DFT results

With r2SCAN, we obtain for a monoclinic NiIrCr(0 1 0) slab (P2_1/m, No. 11) (4.2 Å slab) a γ_surf of 2.51 J/m2. With PBEsol, we obtain for a neutral Pt vacancy in BaPtZn (P63/mmc) (36-atom cell) a DOS within ~0.4 eV of EF of 0.461 states/eV per atom.